Calculations on Sr5Bi2OSe [P4/mmm] with MACE-MPA-0 (machine-learned potential) yield a softest optical mode frequency at q = 0 (negative if unstable) of 26.50 cm-1.